Computed values

Al(CH3)2Cl(ads) → Al(CH3)2(ads) + Cl(ads) on Al-terminated NiAl(100) / harmonic transition-state theory on rev-vdW-DF2 (remark: this method missed its lab check on barriers; it probably has a faster way to split) / log10(kf/s⁻¹) at 200 °C 11.1 / log10(kf/s⁻¹) at 300 °C 11.4 / log10(kf/s⁻¹) at 400 °C 11.6 / log10 of the reverse reaction rate per site in s⁻¹ at unit coverages and 300 °C 9.5 / log10 of the reactive uptake coefficient per gas-surface collision at T = 300 °C 0.0
reaction HfHCpCl* → HfH(Cp)* + Cl* on Hf/N-terminated HfN(100) / harmonic transition-state theory on r2SCAN+rVV10//rev-vdW-DF2 (remark: the same calculation in rev-vdW-DF2 missed its lab check on barriers) / log10(kf/s⁻¹) at 200 °C 3.4 / log10(kf/s⁻¹) at 300 °C 5.0 / log10(kf/s⁻¹) at 400 °C 6.1 / log10 of the reverse reaction rate per site in s⁻¹ at unit coverages and 300 °C 8.1
decomposition of SiH3Cl* to SiH2Cl* + H* on the Ni/Si termination of NiSi(111) in the presence of preadsorbed nickel (7.8 atoms/nm²), periodic surface cell of 1.16 square nanometres / harmonic transition-state theory on r2SCAN+rVV10//rev-vdW-DF2 (remark: the same calculation in rev-vdW-DF2 missed its lab check on clean surfaces' barriers; an adsorbed state may be short-lived; it may split as it lands; the saddle is mainly another motion than the bond's breaking) / log10(kf/s⁻¹) at 200 °C 13.0 / log10(kf/s⁻¹) at 300 °C 13.1 / log10(kf/s⁻¹) at 400 °C 13.1
HCO(a) → CO(a) + H(a) on the Ir(100) facet / harmonic transition-state theory on RPBE//rev-vdW-DF2 (remark: the saddle is mainly another motion than the bond's breaking) / log10(kf/s⁻¹) at 200 °C 10.3 / log10(kf/s⁻¹) at 300 °C 11.0 / log10(kf/s⁻¹) at 400 °C 11.5 / log10 of the reverse reaction rate per site in s⁻¹ at unit coverages and 300 °C -1.8
decomposition of surface-bound MoOF4 to surface-bound MoF4 and O on Mo(110) with 10.7 coadsorbed CO per nm², periodic surface cell of 1.12 square nanometres / harmonic transition-state theory on optB88-vdW//rev-vdW-DF2 (remark: the same calculation in rev-vdW-DF2 missed its lab check on clean surfaces' barriers; a ligand has nearly left the adsorbed molecule; the barrier may be far too high, as the path may not begin at the reactant's lowest pose; the saddle has no imaginary mode on a rigid slab; may be too fast, as any rise to the separated fragments isn't counted) / log10(kf/s⁻¹) at 200 °C 5.6 / log10(kf/s⁻¹) at 300 °C 6.8 / log10(kf/s⁻¹) at 400 °C 7.7
reaction chd* → cyclo[CH2CHCHCHCHCH]* + H* on Rh(111) precovered with 1.3 hfac per nm², 1.57 nm² cell, chd: 1,3-cyclohexadiene, hfac: hexafluoroacetylacetonate / harmonic transition-state theory on r2SCAN+rVV10//rev-vdW-DF2 (remark: the same calculation in rev-vdW-DF2 missed its lab check on clean surfaces' barriers; the slab's lower magnetic state isn't used; may be too fast, as any rise to the separated fragments isn't counted) / log10(kf/s⁻¹) at 200 °C 11.7 / log10(kf/s⁻¹) at 300 °C 12.0 / log10(kf/s⁻¹) at 400 °C 12.2
CH2OH(ads) → CHOH(ads) + H(ads) on Al/Cu-terminated η2-CuAl(001) in the b < c < a axis setting / harmonic transition-state theory on rev-vdW-DF2 (remark: this method missed its lab check on barriers) / log10(kf/s⁻¹) at 200 °C -3.2 / log10(kf/s⁻¹) at 300 °C -0.2 / log10(kf/s⁻¹) at 400 °C 1.9 / log10 of the reverse reaction rate per site in s⁻¹ at unit coverages and 300 °C 5.9
CH3OH* dissociating to CH3* + OH* on Ru(0001) carrying 1.9 preadsorbed (Cp) per square nanometre, periodic surface cell of 1.59 square nanometres / harmonic transition-state theory on optB88-vdW//rev-vdW-DF2 (remark: the same calculation in rev-vdW-DF2 missed its lab check on clean surfaces' barriers) / log10(kf/s⁻¹) at 200 °C -2.2 / log10(kf/s⁻¹) at 300 °C 0.6 / log10(kf/s⁻¹) at 400 °C 2.5 / log10 of the reverse reaction rate per site in s⁻¹ at unit coverages and 300 °C -7.0 / log10 of the probability of reaction per impinging gas molecule at 300 °C, provided the layer does not block it -10.6
dissociation of adsorbed SiH3Cl into adsorbed SiH2Cl and adsorbed H on the Si-terminated (011) surface of PtSi (b < a < c setting) precovered with 6.3 Cl per nm², periodic surface cell of 1.58 square nanometres / harmonic transition-state theory on r2SCAN+rVV10//rev-vdW-DF2 (remark: the same calculation in rev-vdW-DF2 missed its lab check on clean surfaces' barriers) / log10(kf/s⁻¹) at 200 °C 4.1 / log10(kf/s⁻¹) at 300 °C 5.3 / log10(kf/s⁻¹) at 400 °C 6.2 / log10 of the probability of reaction per impinging gas molecule at 300 °C, provided the layer does not block it -8.1
reaction Si2Cl6* → 2 SiCl3* on Si-terminated tetragonal MoSi2(112) precovered with 16.9 Si per nm², periodic surface cell of 1.24 square nanometres / harmonic transition-state theory on RPBE//rev-vdW-DF2 (remark: the surface itself rearranges; the layer rearranges into a lower form than its reference; the layer has a lower arrangement that the search missed; counts from the reactant's rearranged layer; a lower path, on which other bonds change too, may exist; DFT didn't follow the whole path; may be too fast, as any rise to the separated fragments isn't counted; the reactant is unbound in this method, so this means little) / log10(kf/s⁻¹) at 200 °C 1.7 / log10(kf/s⁻¹) at 300 °C 3.6 / log10(kf/s⁻¹) at 400 °C 5.0
reaction cyclo[CCHCHCHCH]* → CHCHCHCHC* on Al/Cu-terminated θ-CuAl2(101) / harmonic transition-state theory on r2SCAN+rVV10//rev-vdW-DF2 (remark: the same calculation in rev-vdW-DF2 missed its lab check on barriers) / log10(kf/s⁻¹) at 200 °C -2.2 / log10(kf/s⁻¹) at 300 °C 0.5 / log10(kf/s⁻¹) at 400 °C 2.4 / log10 kb(300 °C) in s⁻¹, backward reaction 5.6
reaction H2O* + I* → HI* + OH* on the Si/Ti-terminated Ti5Si3(0001) surface / harmonic transition-state theory on optB88-vdW//rev-vdW-DF2 (remark: the same calculation in rev-vdW-DF2 missed its lab check on barriers; the program warned about an electronic state; only an estimate, as no saddle converged) / lg(kf/s⁻¹) at 200 °C, site-normalised, unit coverages -0.5 / lg(kf/s⁻¹) at 300 °C, site-normalised, unit coverages 1.8 / lg(kf/s⁻¹) at 400 °C, site-normalised, unit coverages 3.5 / log10 of the reverse reaction rate per site in s⁻¹ at unit coverages and 300 °C 6.6